First-principles data

Task: estimate the r2SCAN+rVV10 result for one CH4 molecule in amorphous Si44N62H26 (a model of SiN:H at 20 at.% H concentration) (at one cell's bottleneck, in a ring of 6 Si and 6 N atoms, centred 1.58 Å from the nearest atom of the undisturbed glass, closest contact H to H 1.75 Å, at the transition state) (remark: the glass is a bond-switching model).
Answer: 7th highest harmonic vibrational wavenumber of the guest in the rigid glass 1360 1/cm, 8th highest harmonic vibrational wavenumber of the guest in the rigid glass 1290 1/cm, 9th highest harmonic vibrational wavenumber of the guest in the rigid glass 1160 1/cm, 10th highest harmonic vibrational wavenumber of the guest in the rigid glass 800 1/cm, 11th highest harmonic vibrational wavenumber of the guest in the rigid glass 710 1/cm and 12th highest harmonic vibrational wavenumber of the guest in the rigid glass 560 1/cm

Task: estimate the r2SCAN+rVV10 result for one HF molecule in SiO2 (amorphous) (guest at the saddle point in one glass model's migration bottleneck, inside a ring with 7 Si and 7 O members, centred 2.22 Å from the nearest atom before gas insertion, tightest contact H to O 1.51 Å) (remark: a learned potential made the glass; one of the path's saddles is unconfirmed, so the barrier may be too low).
Answer: highest harmonic frequency of the guest (host atoms fixed) 3450 1/cm, harmonic wavenumber ν̃ of the 2nd highest guest mode in a rigid glass matrix 840 1/cm, guest harm. vib. freq. (3rd highest, glass fixed) 680 1/cm, 4th highest harmonic vibrational wavenumber of the guest in the rigid glass 300 1/cm and 5th highest harmonic vibrational wavenumber of the guest in the rigid glass 180 1/cm

Task: estimate the r2SCAN+rVV10 result for one HF molecule in porous organosilicate glass (SiCOH) with two methyl groups to three Si (modelled as Si27C18O45H54) (at one cell's bottleneck, centred 2.18 Å from the nearest atom of the undisturbed glass, closest contact H to H 2.25 Å, at the transition state) (remark: the glass is a bond-switching model; a lower path may be missing).
Answer: highest harmonic frequency of the guest (host atoms fixed) 3940 1/cm, harmonic wavenumber ν̃ of the 2nd highest guest mode in a rigid glass matrix 430 1/cm, guest harm. vib. freq. (3rd highest, glass fixed) 120 1/cm, 4th highest harmonic vibrational wavenumber of the guest in the rigid glass 90 1/cm and 5th highest harmonic vibrational wavenumber of the guest in the rigid glass 80 1/cm

Task: estimate the r2SCAN+rVV10 result for one Kr atom in organosilicate glass (SiCOH) with CH2 as a quarter of its bridges (modelled as Si32C16O48H32) (at one cell's bottleneck, in a ring of 12 Si, 3 C and 9 O atoms, centred 1.58 Å from the nearest atom of the undisturbed glass, closest contact Kr to H 2.45 Å, at the transition state) (remark: the glass is a bond-switching model).
Answer: highest harmonic frequency of the guest (host atoms fixed) 130 1/cm and harmonic wavenumber ν̃ of the 2nd highest guest mode in a rigid glass matrix 70 1/cm

Q: What does r2SCAN+rVV10 give for one triplet O2 molecule in amorphous SiOCN with 11% H (modelled as Si40O40N18C10H14) (at one cell's lowest site, centred 2.95 Å from the nearest atom of the undisturbed glass, closest contact O to H 2.54 Å, at rest) (remark: the glass is a bond-switching model; the search can miss sites where the gas takes an electron or reacts)?
A: The highest harmonic frequency of the guest (host atoms fixed) is 1630 1/cm, the harmonic wavenumber ν̃ of the 2nd highest guest mode in a rigid glass matrix is 80 1/cm, the guest harm. vib. freq. (3rd highest, glass fixed) is 70 1/cm, the 4th highest harmonic vibrational wavenumber of the guest in the rigid glass is 60 1/cm and the 5th highest harmonic vibrational wavenumber of the guest in the rigid glass is 40 1/cm.

Task: estimate the r2SCAN+rVV10 result for one H2O molecule in amorphous HfAl2O5 (at one cell's lowest site, centred 2.27 Å from the nearest atom of the undisturbed glass, closest contact H to O 1.44 Å, at rest) (remark: a learned potential made the glass; for the intact gas, which may also react with the glass).
Answer: 7th highest harmonic vibrational wavenumber of the guest in the rigid glass 530 1/cm, 8th highest harmonic vibrational wavenumber of the guest in the rigid glass 370 1/cm and 9th highest harmonic vibrational wavenumber of the guest in the rigid glass 250 1/cm

Q: What does r2SCAN+rVV10 give for one N2 molecule in hydrogenated amorphous silicon carbonitride (SiCN:H) with 21% H (modelled as Si46N32C26H28) (at one cell's lowest site, centred 2.14 Å from the nearest atom of the undisturbed glass, closest contact N to H 2.34 Å, at rest) (remark: the glass is a bond-switching model; bonds of the glass change; for the intact gas, which may also react with the glass)?
A: The highest harmonic frequency of the guest (host atoms fixed) is 2470 1/cm, the harmonic wavenumber ν̃ of the 2nd highest guest mode in a rigid glass matrix is 150 1/cm, the guest harm. vib. freq. (3rd highest, glass fixed) is 130 1/cm, the 4th highest harmonic vibrational wavenumber of the guest in the rigid glass is 120 1/cm, the 5th highest harmonic vibrational wavenumber of the guest in the rigid glass is 90 1/cm and the 6th highest harmonic vibrational wavenumber of the guest in the rigid glass is 80 1/cm.

Q: What does r2SCAN+rVV10 give for one CH4 molecule in borophosphosilicate glass with three B and two P to 14 Si (modelled as Si28B6P4O75) (at one cell's lowest site, centred 3.03 Å from the nearest atom of the undisturbed glass, closest contact H to O 2.47 Å, at rest) (remark: the glass is a bond-switching model)?
A: The highest harmonic frequency of the guest (host atoms fixed) is 3170 1/cm, the harmonic wavenumber ν̃ of the 2nd highest guest mode in a rigid glass matrix is 3140 1/cm, the guest harm. vib. freq. (3rd highest, glass fixed) is 3110 1/cm, the 4th highest harmonic vibrational wavenumber of the guest in the rigid glass is 3010 1/cm, the 5th highest harmonic vibrational wavenumber of the guest in the rigid glass is 1550 1/cm and the 6th highest harmonic vibrational wavenumber of the guest in the rigid glass is 1540 1/cm.

Task: estimate the r2SCAN+rVV10 result for one CH4 molecule in methylated silica glass (SiCOH) with equal numbers of methyl groups and Si atoms (simulation cell Si22C22O33H66) (one cell's bottleneck site, center-to-nearest-atom distance 1.76 Å in the unperturbed glass, closest contact pair H/H at 2.08 Å, evaluated at the saddle point) (remark: the glass is a bond-switching model; the gas only turns or shifts at the saddle; a lower path may be missing; the top is approximate, as no saddle converged).
Answer: highest harmonic frequency of the guest (host atoms fixed) 3180 1/cm, harmonic wavenumber ν̃ of the 2nd highest guest mode in a rigid glass matrix 3170 1/cm, guest harm. vib. freq. (3rd highest, glass fixed) 3160 1/cm, 4th highest harmonic vibrational wavenumber of the guest in the rigid glass 3030 1/cm, 5th highest harmonic vibrational wavenumber of the guest in the rigid glass 1550 1/cm and 6th highest harmonic vibrational wavenumber of the guest in the rigid glass 1550 1/cm

Q: What does r2SCAN+rVV10 give for one H2O molecule in amorphous hydrogenated carbon (a-C:H) containing 36 at.% hydrogen (C96H54 model) (energetically preferred site in one glass model, centered 2.15 Å from the nearest atom of the unperturbed network, closest approach H–C at 2.06 Å, guest at rest) (remark: the glass is a bond-switching model; for the intact gas, which may also react with the glass)?
A: The 7th highest harmonic vibrational wavenumber of the guest in the rigid glass is 250 1/cm, the 8th highest harmonic vibrational wavenumber of the guest in the rigid glass is 190 1/cm and the 9th highest harmonic vibrational wavenumber of the guest in the rigid glass is 110 1/cm.

Q: What does r2SCAN+rVV10 give for one Ar atom in amorphous hydrogenated silicon carbide (a-SiC:H) containing 42 at.% hydrogen (Si40C44H60 model) (energetically preferred site in one glass model, centered 2.26 Å from the nearest atom of the unperturbed network, closest approach Ar–H at 2.44 Å, guest at rest) (remark: the glass is a bond-switching model)?
A: The highest harmonic frequency of the guest (host atoms fixed) is 170 1/cm, the harmonic wavenumber ν̃ of the 2nd highest guest mode in a rigid glass matrix is 90 1/cm and the guest harm. vib. freq. (3rd highest, glass fixed) is 80 1/cm.

Task: estimate the r2SCAN+rVV10 result for one Kr atom in amorphous Si36O75H6 cell representing SiO2 with one OH per six silicon atoms (guest at the saddle point in one glass model's migration bottleneck, inside a ring with 9 Si and 9 O members, centred 2.09 Å from the nearest atom before gas insertion, tightest contact Kr to O 2.74 Å) (remark: the glass is a bond-switching model).
Answer: highest harmonic frequency of the guest (host atoms fixed) 190 1/cm and harmonic wavenumber ν̃ of the 2nd highest guest mode in a rigid glass matrix 110 1/cm

Task: estimate the r2SCAN+rVV10 result for one Ne atom in TiO2 (amorphous) (guest at the saddle point in one glass model's migration bottleneck, inside a ring with 7 Ti and 7 O members, centred 1.62 Å from the nearest atom before gas insertion, tightest contact Ne to O 2.18 Å) (remark: a learned potential made the glass; bonds of the glass change; the barrier is only a lower bound for its path).
Answer: highest harmonic frequency of the guest (host atoms fixed) 400 1/cm and harmonic wavenumber ν̃ of the 2nd highest guest mode in a rigid glass matrix 250 1/cm

Q: What does r2SCAN+rVV10 give for one He atom in amorphous Ta2O5 (at one cell's bottleneck, in a ring of 5 Ta and 5 O atoms, centred 1.84 Å from the nearest atom of the undisturbed glass, closest contact He to O 2.37 Å, at the transition state) (remark: a learned potential made the glass)?
A: The highest harmonic frequency of the guest (host atoms fixed) is 420 1/cm and the harmonic wavenumber ν̃ of the 2nd highest guest mode in a rigid glass matrix is 320 1/cm.

Q: What does r2SCAN+rVV10 give for one Xe atom in amorphous silicon oxycarbide with 9% C and no H (modelled as Si42C10O64) (at one cell's lowest site, centred 3.46 Å from the nearest atom of the undisturbed glass, closest contact Xe to O 3.49 Å, at rest) (remark: the glass is a bond-switching model)?
A: The highest harmonic frequency of the guest (host atoms fixed) is 50 1/cm, the harmonic wavenumber ν̃ of the 2nd highest guest mode in a rigid glass matrix is 40 1/cm and the guest harm. vib. freq. (3rd highest, glass fixed) is 30 1/cm.

Task: estimate the r2SCAN+rVV10 result for one H2O molecule in carbon-doped oxide (SiCOH) with one CH3 for every three Si (amorphous Si30C10O55H30 model) (guest at the saddle point in one glass model's migration bottleneck, inside a ring with 13 Si and 13 O members, centred 1.35 Å from the nearest atom before gas insertion, tightest contact H to O 1.80 Å) (remark: the glass is a bond-switching model; one of the path's saddles is unconfirmed, so the barrier may be too low; a lower path may be missing).
Answer: highest harmonic frequency of the guest (host atoms fixed) 3800 1/cm, harmonic wavenumber ν̃ of the 2nd highest guest mode in a rigid glass matrix 3690 1/cm, guest harm. vib. freq. (3rd highest, glass fixed) 1640 1/cm, 4th highest harmonic vibrational wavenumber of the guest in the rigid glass 580 1/cm, 5th highest harmonic vibrational wavenumber of the guest in the rigid glass 380 1/cm and 6th highest harmonic vibrational wavenumber of the guest in the rigid glass 240 1/cm

Q: What does r2SCAN+rVV10 give for one HF molecule in Si36N22C28H54 model of a-SiCN:H at 39 at% H (one cell's bottleneck site, center-to-nearest-atom distance 2.38 Å in the unperturbed glass, closest contact pair H/H at 1.96 Å, evaluated at the saddle point) (remark: the glass is a bond-switching model; for the intact gas, which may also react with the glass; the barrier is only a lower bound for its path; the top is approximate, as no saddle converged)?
A: The highest harmonic frequency of the guest (host atoms fixed) is 3950 1/cm, the harmonic wavenumber ν̃ of the 2nd highest guest mode in a rigid glass matrix is 280 1/cm, the guest harm. vib. freq. (3rd highest, glass fixed) is 170 1/cm, the 4th highest harmonic vibrational wavenumber of the guest in the rigid glass is 110 1/cm and the 5th highest harmonic vibrational wavenumber of the guest in the rigid glass is 70 1/cm.

Task: estimate the r2SCAN+rVV10 result for one NH3 molecule in amorphous Si4O5N2 (at one cell's bottleneck, in a ring of 7 Si, 2 N and 5 O atoms, centred 1.79 Å from the nearest atom of the undisturbed glass, closest contact N to Si 1.80 Å, at the transition state) (remark: a learned potential made the glass; bonds of the glass change).
Answer: highest harmonic frequency of the guest (host atoms fixed) 3540 1/cm, harmonic wavenumber ν̃ of the 2nd highest guest mode in a rigid glass matrix 3480 1/cm, guest harm. vib. freq. (3rd highest, glass fixed) 3400 1/cm, 4th highest harmonic vibrational wavenumber of the guest in the rigid glass 1590 1/cm, 5th highest harmonic vibrational wavenumber of the guest in the rigid glass 1520 1/cm and 6th highest harmonic vibrational wavenumber of the guest in the rigid glass 1410 1/cm

Q: What does r2SCAN+rVV10 give for one N2 molecule in a-Si:H (10% H, H12Si108 cell) (energetically preferred site in one glass model, centered 2.22 Å from the nearest atom of the unperturbed network, closest approach N–H at 2.42 Å, guest at rest) (remark: a learned potential made the glass; for the intact gas, which may also react with the glass)?
A: The highest harmonic frequency of the guest (host atoms fixed) is 2440 1/cm, the harmonic wavenumber ν̃ of the 2nd highest guest mode in a rigid glass matrix is 190 1/cm, the guest harm. vib. freq. (3rd highest, glass fixed) is 180 1/cm, the 4th highest harmonic vibrational wavenumber of the guest in the rigid glass is 140 1/cm, the 5th highest harmonic vibrational wavenumber of the guest in the rigid glass is 110 1/cm and the 6th highest harmonic vibrational wavenumber of the guest in the rigid glass is 90 1/cm.

Q: What does r2SCAN+rVV10 give for one N2 molecule in amorphous SiBCN containing 8 atomic percent hydrogen (modeled as Si28B24N54C8H10) (at one cell's bottleneck, in a ring of 5 Si, 2 B and 7 N atoms, centred 1.59 Å from the nearest atom of the undisturbed glass, closest contact N to H 1.93 Å, at the transition state) (remark: the glass is a bond-switching model; for the intact gas, which may also react with the glass)?
A: The highest harmonic frequency of the guest (host atoms fixed) is 2460 1/cm, the harmonic wavenumber ν̃ of the 2nd highest guest mode in a rigid glass matrix is 320 1/cm, the guest harm. vib. freq. (3rd highest, glass fixed) is 260 1/cm, the 4th highest harmonic vibrational wavenumber of the guest in the rigid glass is 220 1/cm and the 5th highest harmonic vibrational wavenumber of the guest in the rigid glass is 200 1/cm.

Q: What does r2SCAN+rVV10 give for one H2O molecule in Al2SiO5 (amorphous) (energetically preferred site in one glass model, centered 2.22 Å from the nearest atom of the unperturbed network, closest approach H–O at 1.71 Å, guest at rest) (remark: a learned potential made the glass; for the intact gas, which may also react with the glass)?
A: The 7th highest harmonic vibrational wavenumber of the guest in the rigid glass is 410 1/cm, the 8th highest harmonic vibrational wavenumber of the guest in the rigid glass is 380 1/cm and the 9th highest harmonic vibrational wavenumber of the guest in the rigid glass is 290 1/cm.

Q: What does r2SCAN+rVV10 give for one H2O molecule in HfO2 (amorphous) (energetically preferred site in one glass model, centered 2.45 Å from the nearest atom of the unperturbed network, closest approach H–O at 1.56 Å, guest at rest) (remark: a learned potential made the glass; for the intact gas, which may also react with the glass)?
A: The highest harmonic frequency of the guest (host atoms fixed) is 3680 1/cm, the harmonic wavenumber ν̃ of the 2nd highest guest mode in a rigid glass matrix is 2640 1/cm, the guest harm. vib. freq. (3rd highest, glass fixed) is 1560 1/cm, the 4th highest harmonic vibrational wavenumber of the guest in the rigid glass is 1040 1/cm, the 5th highest harmonic vibrational wavenumber of the guest in the rigid glass is 760 1/cm and the 6th highest harmonic vibrational wavenumber of the guest in the rigid glass is 690 1/cm.